Simulation summary

TiIrO4 in Cmmm, #65 by MACE-MPA-0 (machine-learned potential) → Voigt–Reuss–Hill shear modulus 71.37 GPa, Hill-averaged Young's modulus 192.0 GPa, polycrystalline Poisson's ratio ν (Hill average) 0.345, aggregate compressional wave velocity V_P 6.309 km/s, aggregate shear-wave velocity V_S 3.067 km/s, elastic-constant Debye temperature T_D 460.1 K
CuAu-I Ga0.5Al0.5As by r²SCAN+rVV10 → Voigt–Reuss–Hill shear modulus 45.99 GPa, Hill-averaged Young's modulus 114.9 GPa, polycrystalline Poisson's ratio ν (Hill average) 0.249, calculated Vickers hardness (empirical relation) 6.944 GPa, aggregate compressional wave velocity V_P 5.515 km/s